First-principles data

FrK2NbO4 [#121], (100) slab, slab thickness = 16.2 Å; HSE; CBM depth below vacuum 1.93 eV
BiLa14Mg [#123], neutral antisite bismuth on the lanthanum sublattice (site 4 of 5), supercell size: 32 atoms; HSE; DOS within ~0.4 eV of EF 1.092 states/eV per atom